First-principles data

When *Ni(C₂H₅)Cl → *Ni(C₂H₄)Cl + *H on NiAl(100) (Al-terminated) is calculated with rev-vdW-DF2 (remark: this method puts whole depositions too far uphill), the surface reaction energy ΔE, each adsorbate in its own cell is -0.30 eV.